Computed values

Si occupying a Ni site at the coincidence-site-lattice Σ9 (221)[1-10] symmetric tilt boundary in CsCl-type NiAl, one Ni atom replaced by solute per 0.74 nm² of GB, 1.3 Å from the boundary plane / r²SCAN (remark: not checked against measurements) / segregation energy from a substitutional site in bulk NiAl (negative if bound) -1.77 eV